Calculated properties

Mg6Ga3Si2Ge (C2), -2.4% biaxial strain in the (001) plane / PBEsol / density of states within about 0.4 eV of the Fermi level 0.221 states/eV per atom / energy relative to the unstrained cell 9.748 meV/atom / mean in-plane stress, positive in tension -3.409 GPa
GeK₄Se₂SnTe₂ (Pm) / r2SCAN / mean electron effective mass 0.37 m_e
AuCu₂In (P4/mmm) / optPBE-vdW / elastic constant C13 97.71 GPa / elastic constant C33 112.7 GPa / elastic constant C44 46.30 GPa / Poisson's ratio (Hill average) 0.383 / longitudinal speed of sound in a polycrystal 3.529 km/s / transverse speed of sound in a polycrystal 1.536 km/s
AlMgZn (Imma) / r2SCAN / electron-phonon coupling constant λ 0.494 / electrons' mean free path at 300 K 10.62 nm
alpha-quartz GeO₂, -1.6% strain applied along the [11̄00] axis / rigid-ion Morse (force field) / energy relative to the unstrained cell 0.531 meV/atom / uniaxial stress, positive in tension -0.649 GPa
BaSr2O3 (P-3m1) / r2SCAN / shear modulus (Hill average) 50.50 GPa / Young's modulus (Hill average) 126.8 GPa / elastic constant C11 150.4 GPa / elastic constant C12 51.53 GPa / elastic constant C13 55.44 GPa
AlGa₂N₅Sc₂ (R3m), under an applied pressure of 9 GPa / PBEsol (remark: without LO-TO splitting) / highest zone-center phonon frequency 741 cm-1
As₂Ga₅N₃ (R3m), under an applied pressure of 7.5 GPa / HISS / calculated band gap 0.0 eV
CdPb3Sn2S6 (Pm), at 3 GPa / SevenNet-0 (machine-learned potential) / lowest optical phonon at the zone centre (negative if imaginary) 28.35 cm⁻¹
Mg3ZnSTe3 (R3m) / GW (G₀W₀@HSE06) / calculated band gap 3.1 eV
CdPbSe₄Sn₂ (Pmmm) / PET-MAD-S 1.6 (machine-learned potential) / formation energy -0.5 eV/atom
Ge₄TiV₄Zr₃ (I4mm) / PBEsol / elastic constant C33 318.3 GPa / elastic constant C44 98.16 GPa / Poisson's ratio (Hill average) 0.312 / longitudinal speed of sound in a polycrystal 6.000 km/s / transverse speed of sound in a polycrystal 3.138 km/s / elastic Debye temperature 414.6 K
CaPt₃SrZn (R3m), +1.5% strain applied along the [11̄00] axis / r2SCAN / mean transverse strain -0.393 %
Cl₃PZn₃ (Pm) / r2SCAN / volume 24 Å³/atom
BaMg₂O₃ (Immm) / HSE06 / volume 13 Å³/atom
CuMgSi (P4/nmm) / LDA (remark: without LO-TO splitting) / highest zone-center phonon frequency 340 cm-1